Calculated properties

We ran HSE06//r2SCAN+rVV10 on (10-10)-oriented β-phase Si3N4 with 3 Cl in place of each of 3.0 N atoms per nm² of its originally bare surface (1.32 nm² surface cell) (remark: a rebuilt layer, which a real surface needn't reach; this coverage is unstable against its neighbours, or a lower structure was missed) and found that its change in the vacuum level from the unmodified surface, with potentials aligned deep in the slab is -0.03 eV.
We ran rev-vdW-DF2//r2SCAN+rVV10 on initially bare monoclinic HfO2(-111), after replacing 5.3 O per nm² by 2 F each (1.31 nm² cell) and found that its change in the vacuum level from the unmodified surface, with potentials aligned deep in the slab is 1.49 eV.
When α-cristobalite SiO2(101) with 4.9 F per nm², after replacing 1.2 O per nm² by 2 F each (1.63 nm² cell) is calculated with HSE06//r2SCAN+rVV10, the change in the vacuum level from the unmodified surface, with potentials aligned deep in the slab is 0.06 eV.
We ran RPBE//r2SCAN+rVV10 on hydroxylated MgO(111), with 13.1 bridging OH per nm², after adsorbing 8.7 HF per nm² (0.92 nm² cell) (remark: a rebuilt layer, which a real surface needn't reach) and found that its change in the vacuum level from the unmodified surface, with potentials aligned deep in the slab is 3.19 eV.
We ran rev-vdW-DF2//r2SCAN+rVV10 on initially bare wurtzite ZnO(10-10) after O → 2 F substitution of 1.5 O per nm² (1.34 nm² surface cell) and found that its change in the vacuum level from the unmodified surface, with potentials aligned deep in the slab is 0.42 eV.
We ran r2SCAN+rVV10 on initially clean monoclinic ZrO2(-111) with 6.8 O atoms per nm² replaced by S (1.33 nm² surface cell) and found that its change in the vacuum level from the unmodified surface, with potentials aligned deep in the slab is 1.55 eV.
When hydroxylated anatase TiO2(001) (4.7 nm⁻² terminal OH) with 1.6 nm⁻² adsorbed HF (1.28 nm² surface cell) is calculated with HSE06//r2SCAN+rVV10 (remark: a rebuilt layer, which a real surface needn't reach), the change in the vacuum level from the unmodified surface, with potentials aligned deep in the slab is -0.36 eV.
When AlN(10-10), bare before modification, with each of 6.5 N per nm² replaced by 3 F (0.93 nm² surface cell) is calculated with rev-vdW-DF2//r2SCAN+rVV10 (remark: a rebuilt layer, which a real surface needn't reach), the change in the vacuum level from the unmodified surface, with potentials aligned deep in the slab is 1.85 eV.
When Cl-adsorbed monolayer MoS2 at a coverage of 11.5 Cl nm⁻² (1.40 nm² surface cell) is calculated with RPBE//r2SCAN+rVV10 (remark: a rebuilt layer, which a real surface needn't reach), the change in the vacuum level from the unmodified surface, with potentials aligned deep in the slab is 0.84 eV.
When hydroxylated rutile SnO2(110), with 4.7 terminal OH and 4.7 bridging OH per nm², after replacing 2.3 OH per nm² by F (1.29 nm² surface cell) is calculated with HSE06//r2SCAN+rVV10 (remark: sensitive to the slab's thickness), the change in the vacuum level from the unmodified surface, with potentials aligned deep in the slab is 0.55 eV.
We ran RPBE//r2SCAN+rVV10 on Si(111):H, one H on each top Si atom, after substituting F for 2.6 H per nm² (1.15 nm² surface cell) (remark: r2SCAN+rVV10 missed its lab check on level shifts) and found that its change in the vacuum level from the unmodified surface, with potentials aligned deep in the slab is 0.58 eV.
We ran r2SCAN+rVV10 on 4H-SiC(0001), with one H on each top Si atom, after adsorbing 2.0 O per nm² (0.98 nm² surface cell) (remark: a rebuilt layer, which a real surface needn't reach; on the hexagonally stacked one of this polytype's two terraces; this method missed its lab check on level shifts) and found that its change in the vacuum level from the unmodified surface, with potentials aligned deep in the slab is -0.28 eV.
When hydroxylated bixbyite In2O3(111), with 3.4 bridging OH per nm², after adsorbing 2.3 HF per nm² (1.78 nm² cell) is calculated with HSE06//r2SCAN+rVV10 (remark: a rebuilt layer, which a real surface needn't reach), the change in the vacuum level from the unmodified surface, with potentials aligned deep in the slab is 1.21 eV.
We ran rev-vdW-DF2//r2SCAN+rVV10 on reconstructed hydroxylated hexagonal La2O3(0001) with OH groups after adsorption of 5.0 HCl/nm² (1.20 nm² surface cell) (remark: a rebuilt layer, which a real surface needn't reach) and found that its change in the vacuum level from the unmodified surface, with potentials aligned deep in the slab is 2.96 eV.
We ran rev-vdW-DF2//r2SCAN+rVV10 on initially bare α-Al2O3(0001), after replacing 7.3 O per nm² by 2 F each (1.37 nm² cell) (remark: a rebuilt layer, which a real surface needn't reach) and found that its change in the vacuum level from the unmodified surface, with potentials aligned deep in the slab is 2.56 eV.
We ran RPBE//r2SCAN+rVV10 on a rearranged form of fluorinated β-Ga2O3(010), with terminal F and bridging F, after replacing 0.7 O per nm² by 2 F each (1.37 nm² surface cell) and found that its change in the vacuum level from the unmodified surface, with potentials aligned deep in the slab is -0.04 eV.
We ran RPBE//r2SCAN+rVV10 on the initially clean α-MoO3(010) surface with 0.8 O atoms per nm² each replaced by 2 F (1.29 nm² surface cell) (remark: the slab may be too thin) and found that its change in the vacuum level from the unmodified surface, with potentials aligned deep in the slab is -0.05 eV.
We ran r2SCAN+rVV10 on initially bare InP(110), after adsorbing 12.2 F per nm² (1.47 nm² cell) (remark: a rebuilt layer, which a real surface needn't reach; this method missed its lab check on level shifts) and found that its change in the vacuum level from the unmodified surface, with potentials aligned deep in the slab is 0.82 eV.
We ran RPBE//r2SCAN+rVV10 on dimerized Si0.5Ge0.5(100) (2×1) with one H at each end of every dimer, after O adsorption at an areal density of 0.8 atoms per nm² (1.23 nm² surface cell) (remark: a rebuilt layer, which a real surface needn't reach; one random arrangement of the alloy; r2SCAN+rVV10 missed its lab check on level shifts) and found that its change in the vacuum level from the unmodified surface, with potentials aligned deep in the slab is 0.04 eV.
When initially bare diamond(100), with symmetric dimers (2×1), after adsorbing 4.0 F per nm² (1.01 nm² cell) is calculated with HSE06//r2SCAN+rVV10 (remark: r2SCAN+rVV10 missed its lab check on level shifts; r2SCAN+rVV10's magnetism here may be an artefact), the change in the vacuum level from the unmodified surface, with potentials aligned deep in the slab is 0.58 eV.